Crystal  Functional  Remark  Standard deviation over samples of the long-range migration barrier from the deepest site (charge +1) [eV]
amorphous indium gallium oxide (In:Ga = 1:1 in atomic ratio) with interstitial hydrogen  HISS  a learned potential made the glass; the activation energy is too high, to judge by measurements  0.15